transition-state theory on RPBE with r2SCAN+rVV10's prefactor run on a single W adatom on Ir(111) (remark: the same calculation in r2SCAN+rVV10 missed its lab check on barriers) finished: k_hop per path along the easiest direction (T = 25 °C) = 30 s⁻¹, k_hop per path along the easiest direction (T = 100 °C) = 4800 s⁻¹, k_hop per path along the easiest direction (T = 250 °C) = 1.6e+06 s⁻¹, k_hop per path along the easiest direction (T = 400 °C) = 4e+07 s⁻¹
HSE06 ΔSCF run on amorphous HfO2 on amorphous InGaZn4O7, Hf atom (bonded to 5 O at 2.02 to 2.17 Å and 1 H at 2.24 Å; bonded to the added H; 0.3 Å into the amorphous HfO2 from the interface) at an O vacancy with added 2 H (charge +2; 0.1 Å into the amorphous InGaZn4O7 from the interface) in a stack (remark: atoms' shifts narrowly missed their lab check; one small model of the interface; includes a wider rearrangement of the stack; the frozen core made Hf's shifts 21% too large in test molecules) finished: Hf 4f chemical shift from the average binding energy in the bulk-like region of the amorphous HfO2 in the absence of the defect = 0.44 eV
r2SCAN+rVV10 run on TaN/ZnO/TaN stack in short circuit ((0001)-oriented wurtzite film, Ta-terminated (111) electrodes), 8 cation planes thick, rock-salt TaN strained to fit the film, single domain (remark: not checked against measurements; an interface reacted; carriers spilled into the film in r2SCAN+rVV10, so barriers and fields reflect a pinned band edge, not the interface) finished: P_⊥ (E = 0, mid-film structure, vs. layered hexagonal) = 84.9 μC/cm²
ωB97M-V/SMD//B3LYP-D4 run on OH⁻ attack on SiH3-Cl in water leading to Si–Cl cleavage, 3 further explicit waters, etchant at 1 mol/L, direct path with no adduct (remark: this method missed its lab check; no saddle was found, so a constrained structure stands in for it; in ωB97M-V/SMD it lies below a neighboring minimum, so is no barrier from that side) finished: activation free energy with respect to the isolated reactants at 25 °C (Si–Cl scission with Si–O formation and H transfer) = 30.3 kJ mol⁻¹
r2SCAN run on vacant O site in amorphous In–Ga–Zn oxide (In:Ga:Zn = 1:1:2), 162-atom sample no. 7 (remark: a learned potential made the glass; not checked against measurements; the RPA puts such levels lower in energy) finished: E_c − E(+2/0), lowest-energy site for each charge state = -0.26 eV
transition-state theory on CCSD(T)//PBE0-D3(BJ) run on gas-phase reaction SnBr4 + HF → SnFBr3 + HBr (remark: not checked against measurements; the barrier from the reactants' complex may be much higher) finished: log10(k_obs/s⁻¹) under pseudo-first-order conditions, 100 Pa co-reactant, 200 °C = -6.0, log10(k_obs/s⁻¹) under pseudo-first-order conditions, 100 Pa co-reactant, 300 °C = -4.3, log10(k_obs/s⁻¹) under pseudo-first-order conditions, 100 Pa co-reactant, 400 °C = -3.1
LDA run on wurtzite GaN with Li on 4.17% of the cation sites and Zr on 8.33% of the cation sites, stress-free, one quasi-random Ga42Zr4Li2N48 cell, single domain (remark: not checked against measurements) finished: piezoelectric modulus e33 = 1.14 C/m², piezoelectric modulus e31 = -0.51 C/m², piezoelectric modulus e15 = -0.32 C/m², effective thin-film piezoelectric coefficient e31,f = -0.88 C/m²
HSE06 run on alpha-Al2O3, oxygen interstitial (O_{i}), in its lowest form at each charge (remark: it may have changed its form; not checked against measurements) finished: change in defect formation energy at -2% biaxial strain in the (001) plane for charge state 0 = 348 meV
LAK on r2SCAN geometries run on a-InGaZnO (In:Ga:Zn = 3:1:2), In atom (bonded to 6 O at 2.09 to 2.63 Å), defect-free, quenched sample 4 (remark: such values missed their lab check, which had only other elements; a learned potential made the glass) finished: ¹¹⁵In quadrupole coupling C_Q (eQV_zz/h) = 293 MHz
HSE06 run on zincblende BN, boron-site manganese (Mn_{B}), in its lowest form at each charge (remark: the spin is unsure; not checked against measurements) finished: ΔE^f (q = +1, E_F = E_v, hydrostatic, ΔV/V_0 = -1.5%) = 319 meV, ΔE^f (q = +1, E_F = E_v, hydrostatic, ΔV/V_0 = +1.5%) = -310 meV, change in defect formation energy at -2% biaxial strain in the (001) plane, most favorable orientation, charge state +1, Fermi level at the VBM = 696 meV, change in defect formation energy at +2% biaxial strain in the (001) plane, most favorable orientation, charge state +1, Fermi level at the VBM = -502 meV, ΔE_form (-1% strain, uniaxial stress ∥ [110], q = +1, E_F at VBM, most stable orientation) = 200 meV, ΔE_form (+1% strain, uniaxial stress ∥ [110], q = +1, E_F at VBM, most stable orientation) = -127 meV
LAK on r2SCAN geometries run on low-density a-InGaZnO4 model with ρ = 5.24 g·cm⁻³, In atom (bonded to 5 O; 3.80 Å from the defect) at an O vacancy (charge +2; the missing O was bonded to 2 In and 2 Zn; nearest metals In at 2.4 Å, Zn at 2.4 Å, Zn at 2.5 Å, In at 2.7 Å and Ga at 3.4 Å) (remark: such values missed their lab check, which had only other elements; a learned potential made the glass) finished: ¹¹⁵In quadrupole coupling C_Q (eQV_zz/h) = 112 MHz
transition-state theory on r2SCAN+rVV10 run on Si(100)(2×1) with two Cl atoms per dimer (one on each Si), etch step (*Si)2(*SiCl)Si• + COF2(g) → (*Si)2(*SiCl)SiF + COF(g) (the dangling bond taking F from COF2), 1.18 nm² cell (remark: this method missed its lab check on barriers; semilocal DFT tends to lower or remove radicals' barriers) finished: base-10 logarithm of the reaction rate in s⁻¹ per unoccupied site, starting from the gaseous reactant at 1 Torr and 250 °C = -5.6, base-10 logarithm of the reaction rate in s⁻¹ per unoccupied site, starting from the gaseous reactant at 1 Torr and 600 °C = -1.8
PBEsol on HSE06 geometries run on β-Si3N4, vacancy–oxygen complex (V_{Si}–O_{i}), charge +3, spin 1/2, about C1 symmetry, nucleus: Si with 4 N at 1.71 to 1.77 Å, 2.68 Å from the atom with the most spin (remark: the isotropic part lacks core polarization) finished: ²⁹Si a_iso = -38.1 MHz, anisotropic ²⁹Si hyperfine constant b (A∥ = a + 2b) = -3.63 MHz
PBEsol + defect scattering theory run on Al3V (space group I4/mmm), D022 structure (remark: not checked against measurements; only the initial slope, as a whole at.% may add far less; it's magnetic in only some functionals) finished: off-stoichiometry residual resistivity coefficient per at.% V excess, for V atoms occupying 2b Al sites at low defect concentration = 113 μΩ-cm
HSE06 run on a-InGaZnO (In:Ga:Zn = 2:1:2) with one O atom replaced by N, at an O site originally bonded to Ga at 1.90 Å, Zn at 2.05 Å, Zn at 2.05 Å, Zn at 2.05 Å (remark: a learned potential made the glass; not checked against measurements, and a related check on crystals missed; the RPA puts such levels lower in energy; one site in one model) finished: transition level ε(+/−) measured down from the CBM = 0.09 eV
r2SCAN-D4//ωB97X-D3(BJ) run on gaseous SnCl3(NC4H8), name: trichloro(pyrrolidino)tin (remark: not checked against measurements) finished: vertical IP = 8.65 eV, EA_vert = 0.63 eV, AEA = 2.13 eV, anion vertical detachment energy = 3.29 eV